monoclinic ZrO2, vacant Zr site, charge -4, atom: Zr with 7 O at 1.95 to 2.41 Å, 3.2 Å from the defect by PBEsol ΔSCF on r2SCAN geometries (remark: such values missed their lab check, which had only other elements) => Zr 3d core-level binding energy shift from the defect-free crystal -0.99 eV
interface model of orthorhombic Hf0.5Zr0.5O2(100) on a-SiO2, Zr atom (bonded to 7 O at 2.09 to 2.32 Å; 3.8 Å from the defect's centre; 3.6 Å into the orthorhombic Hf0.5Zr0.5O2 from the interface) at interstitial H (charge +1; 2.2 Å into the orthorhombic Hf0.5Zr0.5O2 from the interface) in a stack by PBEsol ΔSCF on HSE06 geometries (remark: atoms' shifts narrowly missed their lab check; one small model of the interface; the alloy is an ordered stand-in) => ΔBE (Zr 3d, same atom, with defect minus without) 0.22 eV, initial-state contribution to the Zr 3d core-level shift relative to the same atom without the defect 0.25 eV, Zr 3d chemical shift due to final-state effects, relative to the same atom in the defect-free system -0.03 eV
HfZrO4 (space group Pc), substitutional F on the O site, polar orthorhombic phase, Hf and Zr in alternate (001) planes, charge +1, on the O site with 2 Hf at 2.04 to 2.13 Å and 1 Zr at 2.17 Å, atom: Zr with 6 O at 2.03 to 2.25 Å and 1 F at 2.32 Å, 2.3 Å from the defect by PBEsol ΔSCF on r2SCAN geometries (remark: such values missed their lab check, which had only other elements) => Zr 3d core-level binding energy shift from the defect-free crystal 0.27 eV
ZrSiO4 (space group I41/amd), vacant Si site, charge -4, atom: Zr with 8 O at 2.01 to 2.60 Å, 2.7 Å from the defect by HSE06 ΔSCF on r2SCAN geometries (remark: such values missed their lab check, which had only other elements) => Zr 3d core-level binding energy shift from the defect-free crystal -1.93 eV